With PBE, we obtain for ordered Zn₀.₅Cd₀.₅As₂ (F222) (remark: doubtful: it includes the strain energy of another functional's geometry) a mixing energy relative to CdAs₂ and ZnAs₂ in the I4122 structure of -1.931 meV per atom.